DFT results

* bare Ir(100) following oxygen adsorption, 6.8 × 10¹⁴ cm⁻² O added, 1.18 nm² surface cell: r2SCAN+rVV10 (remark: from a provisional projection) mean O-Ir ICOHP for added O bonded to 2 Ir -4.91 eV, ⟨ICOBI⟩(O–Ir), added O, CN_Ir = 2 0.62